Calculated properties

Q: What does PBEsol on HSE06 geometries give for zirconium-site lead (Pb_Zr) in monoclinic zirconia (#14) (charge +1, spin 1/2, about C1 symmetry, nucleus: Pb with 7 O at 2.09 to 2.49 Å, part of the defect, 2.49 Å from the atom with the most spin) (remark: the isotropic part lacks core polarization)?
A: The isotropic ²⁰⁷Pb hyperfine coupling a is -226 MHz and the axial ²⁰⁷Pb hyperfine coupling b (A∥ = a + 2b) is 2.12 MHz.